Calculated properties

When Mo2CuZnO8 [P-1] is calculated with MGGAC, the computed bandgap energy is 1.3 eV.

We ran LDA on MoHfSr2O6 [Fm-3m] and found that its DOS within ~0.2 eV of EF is 0.382 states/eV per atom.